Calculated properties

crystal  symmetry  system  functional  remark  result
hydroxylated m-ZrO2(-111) with 4.5 bridging OH groups per nm²  -  reaction O-Zr(C5H5)(NMe2)2* + O3 → O-Zr(NMe2)2(C5H5O3)* (oxidant's insertion; following O-H* + ZrCp(NMe2)3 → O-Zr(C5H5)(NMe2)2* + HNMe2; the grafted Zr is bonded to two O of the surface), in-plane supercell area 1.33 nm²  RPBE//r²SCAN+rVV10  not checked against measurements  energy of reaction, from isolated reactants to product -0.37 eV
adsorbed WCl5 on amorphous HfO2 at an OH coverage of 6.7 groups per nm²  -  molecular adsorption, coverage 0.84 nm⁻²  rev-vdW-DF2//r²SCAN+rVV10  not checked against measurements; one small patch, and a learned potential made the glass; a bond of the surface opens  adsorption energy (negative if bound) -2.54 eV
amorphous WO3 with 4.1 OH/nm² (model of the native oxide on W)  -  reaction [C4H12NSi]H* + Hf(NMe2)4 → [C4H12NSi]Hf(NMe2)3* + HNMe2 (Hf(NMe2)4 = tetrakis(dimethylamido)hafnium) at a full inhibitor layer of bis(dimethylamino)dimethylsilane (bound by SiMe2(NMe2)2 + 2 H* → SiC4H13N* + C2H7N; 2.0 per nm²), less one molecule per cell,, in-plane cell area 1.46 nm²  rev-vdW-DF2//r²SCAN+rVV10  not checked against measurements; one patch of a glass that a learned potential made  transition-state energy referenced to the reactants at infinite separation 0.00 eV; energy barrier with respect to the adsorbed state 0.83 eV; adsorbed-product state energy with respect to the isolated reactants -0.71 eV; overall reaction energy, separated reactants to separated products -0.06 eV
PTa  I4_1md, tetragonal  suspended 1.24 nm diameter [110]-oriented nanowire, periodic Ta18P18 cell of 36 atoms, current parallel to the wire, at 300 K  r2SCAN  not checked against measurements; partly reconstructed from the ideal cut; the k-mesh may miscount a channel  ballistic quantum conductance at ΔE_F = -0.2 eV 5.04 G₀; ballistic quantum conductance at ΔE_F = -0.1 eV 4.53 G₀; ballistic quantum conductance at ΔE_F = +0.1 eV 3.85 G₀; ballistic quantum conductance at ΔE_F = +0.2 eV 3.60 G₀
C  Fd-3m, cubic  under (110)[1-10] shear, all other stress components relaxed  HSE06 on r²SCAN geometries  on a coarse k-mesh that may miss the band edges  E_g at the highest stress reached with r2SCAN 0.00 eV
copper at the (20-21)[1-210] symmetric tilt grain boundary in hcp ruthenium  -  Γ = 1/0.72 atoms/nm²  r2SCAN  not checked against measurements; the host has moments that may be an artifact  ΔE_seg,FS from substitutional bulk Ru, solute in as-cleaved position, negative if bound -1.13 eV
gaseous Ta(NMe2)3⁻  -  doublet, anion of: tris(dimethylamido)tantalum  PBE0-D3(BJ)//ωB97X-D3(BJ)  the ion is at best metastable  electronic spin-state splitting E_quartet − E_doublet 0.26 eV
the (338)[1-10] symmetric tilt grain boundary in C11b WSi2  -  -  PBEsol + Landauer transport  the same calculation in r2SCAN missed its lab check on pure metals' clean boundaries; a lower structure may exist; sensitive to the cell, as the crystal has few channels  area-specific resistance 18.8 fΩ m²; electron reflection coefficient R (mean) 75.4 %; ballistic Landauer conductance per unit area 0.04018 ×10¹⁵ S/m²
an O vacancy near the interface of La-doped HfO2/SiO2 on Si(001)  -  0.2 Å into the amorphous HfO2 from interface 2, the first interface of SiO2 with HfO2, total charge 0, reaction: the O vacancy + H2 → 2 H on its cations  RPBE  one path at one site in one model; the bonds that change differ from those named; not checked against measurements  forward activation energy 0.31 eV; reverse reaction barrier 0.54 eV; reaction energy, ΔE -0.23 eV
CHNH2(a) → CHNH(a) + H(a) on the Ir(111) facet  -  -  harmonic transition-state theory on r²SCAN+rVV10//rev-vdW-DF2  the same calculation in rev-vdW-DF2 missed its lab check on barriers  log10 of the rate constant of the forward reaction in s⁻¹ at 200 °C 2.4; log10 of the rate constant of the forward reaction in s⁻¹ at 300 °C 4.3; log10 of the rate constant of the forward reaction in s⁻¹ at 400 °C 5.7; log10 of the reverse rate coefficient in s⁻¹ per surface site at 300 °C, for unit coverages of the reacting species 3.1
the gas-phase dissociative ionization e⁻ + NiF(OH) → NiF + OH⁺ + 2 e⁻  -  -  PBE0-D3(BJ)//ωB97X-D3(BJ)  not checked against measurements  thermodynamic energy threshold E_thr at 0 K 17.10 eV
Cl_i defect in amorphous In-Ga-Zn oxide, cation ratio In:Ga:Zn = 2:2:1  -  for E_F at the CB minimum and ½Cl2 as the reservoir, at the position where Cl settles at charge -1 as chloride, with bond distances of 2.48 Å to Ga and of 2.61 and 2.95 Å to In  HSE06  a learned potential made the glass; not checked against measurements; one site in one model  defect formation energy E^f[X^q] for q = -1 -0.33 eV